Simulation summary

Within SCAN, Ge2NiPt (space group Pmn21) (+3% uniaxial deformation along [001]) is found to have a density of states at the Fermi level of 0.366 states/eV per atom.